First-principles data

* α-W₂La₂O₉, Sr substitutional on La (Sr_La) (site 2 of 2), 1 in 4: SOGGA net μ_spin per cell 0.999 μB, largest single-site spin moment (m_max) 0.445 μB
* Fe₃B₄ (010) surface (Immm, #71), 7.4 Å film: r2SCAN meta-GGA density of states N(E) averaged over approximately EF ± 0.2 eV 0.429 states/eV per atom, electron spin polarization in an energy window around EF -32.03 %, largest single-site spin moment (m_max) 1.818 μB
* FeMnBr₄ (R-3m, #166), Te substitutional on Br (Te_Br) (next to 3 Mn), 1 in 16: DFT-LDA density of states N(E) averaged over approximately EF ± 0.4 eV 0.694 states/eV per atom, electron spin polarization in an energy window around EF -62.91 %, net μ_spin per cell 34.94 μB, largest single-site spin moment (m_max) 4.466 μB
* NiFe3Co3 (Fmm2): MACE-MPA-0 (machine-learned potential) volume per atom 11.5 A^3/atom